DFT results

According to rev-vdW-DF2, PtPdSe$_{2}$S$_{2}$ (P$\bar{1}$) (ε_[001] = -3%, uniaxial) has a distance from sulfur to the furthest atom in its first coordination sphere of 2.373 Å.

At the DFT (r2SCAN) level, Li$_{2}$BiSbS$_{4}$ (Pmma) (remark: doubtful) shows a distance from sulfur to the furthest atom in its first coordination sphere of 2.942 Å.